## hydrogenated amorphous silicon carbide (SiC:H) with 42% H (modelled as Si40C44H60), reaction Si-H + NH3 → Si-NH2 + H2 of one molecule with one Si-H bond, at one 1.48 Å bond picked as typical, with the attacked Si bonded to 1 H, 1 C and 2 Si, and the leaving H to 1 Si
r²SCAN+rVV10 results
remark: the glass is a bond-switching model; a higher saddle may lie on the way
calculated gap of the cell at Γ (at the transition state): 2.65 eV

## amorphous SiO2 with one OH group to six Si (modelled as Si36O75H6), reaction Si-OH + H2O → Si-OH + H2O of one molecule with one Si-OH bond, at one 1.61 Å bond picked for a low transition state, with the attacked Si bonded to 4 O, and the leaving O to 1 H and 1 Si at an angle of 120° to the bond
PBE0-D3(BJ) on r²SCAN+rVV10 geometries results
remark: the glass is a bond-switching model
calculated gap of the cell at Γ (before the molecule comes): 8.18 eV
calculated gap of the cell at Γ (with the molecule beside it, before it reacts): 7.98 eV
calculated gap of the cell at Γ (at the transition state): 7.96 eV
calculated gap of the cell at Γ (in the product): 8.19 eV